Calculated properties

Calculations on the point defect Ga_{Al} in PdAl (space group No. 198) (1 out of 16) with HSE06 hybrid DFT (remark: doubtful: it includes the strain energy of another functional's geometry) yield a substitution energy of 0.51 eV.
Calculations on the point defect Re_{Ta} in TaCo2 (space group No. 227) (1 out of 8) with HSE06 hybrid DFT (remark: doubtful) yield a substitution energy of -0.35 eV.
Calculations on Cl substituting for Se (next to 3 Mg and 3 Sc) in MgScSe2 (space group P-3m1) (1 in 18) with r2SCAN meta-GGA yield a substitution energy of 1.08 eV.
Calculations on Ag substituting for Au in purple plague (AuAl2) (space group Fm-3m) (1 in 8) with PET-OMat-S (machine-learned potential) yield a substitution energy of 1.27 eV.